[PET-OMat-S (machine-learned potential)] PtTe [R-3m], substitutional In on the Pt site, 1 of 14 replaced: substitution energy = 0.84 eV
[GGA-PBEsol] Mg4Se3Te [P3m1], neutral vacant Te site, 32 atoms/cell: average displacement of first-nearest-neighbor atoms away from the defect site = -0.116 angstrom, max. displacement of host atoms = 0.944 angstrom
[DFT-LDA] WMoSi4 [Imma]: density of states within about 0.4 eV of the Fermi energy = 0.123 states/eV per atom
[HSE] rhombohedral cadmium metastannate: calculated band gap Eg = 2.74 eV [experiment: band gap 3.07 eV (ilmenite)]